Task: estimate the r²SCAN+D3(BJ) result for C5BCl2MnO5 [Fdd2].
Answer: CBM effective mass 2.38 m₀

Q: What does DFT-PBEsol give for ScInO3 [P63/mmc]?
A: The CBM effective mass is 0.29 m₀.